Calculated properties

At the HSE06+D3(BJ) level, Ag1 F2 (Cmce, orthorhombic) shows a density of states within about 0.2 eV of the Fermi level of 0.398 states/eV per atom.
According to r²SCAN, alpha-Mg2C3 has an onset of strong absorption (10 per μm) of 3.277 eV, a reflectance at 589 nm of 20.54 %, a refractive index at 589 nm of 2.658, an extinction coefficient at 589 nm of 0.000, a refractive index at 193 nm of 1.215 and an extinction coefficient at 193 nm of 0.883.
At the HSE06 level, O9 Pb1 Sr3 Ti2 (P-3m1, trigonal) shows a calculated smallest direct gap of 4.179 eV and a median energy of the optical transitions of 8.409 eV.
According to r²SCAN, a two-dimensional crystal of Se1 Sn2 Te1 (with the lattice vectors of Ge2SeTe) has a calculated band gap of 0.0 eV.